{"compound": "an O vacancy in amorphous InGaZnO4 of low density (5.24 g/cm³)", "system": "168-atom sample no. 3", "method": "DD-PBE0 + transition-state theory with r²SCAN prefactors", "remark": "a learned potential made the glass; not checked against measurements; corrected for the glass's own relaxation", "lg(D / cm² s⁻¹) at 100 °C, Fermi level at E_C, with trapping at charge 0": -33.6, "lg(D / cm² s⁻¹) at 200 °C, Fermi level at E_C, with trapping at charge 0": -26.2, "lg(D / cm² s⁻¹) at 300 °C, Fermi level at E_C, with trapping at charge 0": -21.4, "lg(D / cm² s⁻¹) at 400 °C, Fermi level at E_C, with trapping at charge 0": -18.0}